paraelectric antimony sulfoiodide by r2SCAN+rVV10 → interchain Eb 276 meV/Å
Si4OCl4 (space group Amm2) by r2SCAN+D4 → interchain Eb 95 meV/Å
montroydite (mercury(II) oxide) (space group Pnma) by rev-vdW-DF2 → interchain Eb 186 meV/Å